One NH3 molecule in amorphous-phase SiO2 was studied in transition-state theory on PBE0-D3(BJ) on r2SCAN+rVV10 geometries (remark: not checked against measurements; a learned potential made the glass; uncertain by an order of magnitude or more; a real film may be far more permeable; in some cells a lower path may be missing), where its log10 of the permeability coefficient in mol/(m·s·Pa) at infinite dilution and 200 °C, median over 5 simulation cells equals -18.7, its log10 of the permeability coefficient in mol/(m·s·Pa) at infinite dilution and 400 °C, median over 5 simulation cells equals -17.8 and its log10 of the permeability coefficient in mol/(m·s·Pa) at infinite dilution and 900 °C, median over 5 simulation cells equals -16.6.